Calculated properties

WSc16Bi15O48 [R3] by DFT-r2SCAN -> ΔH_f -2.53 eV/atom
Y2Si3 [Imm2] by DFT-r2SCAN -> ΔH_f -0.67 eV/atom
ScLiBr4 [P2/m] by r2SCAN+rVV10 -> ΔH_f -1.87 eV/atom
GdB2O5H [P21/c] by DFT-r2SCAN -> ΔH_f -2.64 eV/atom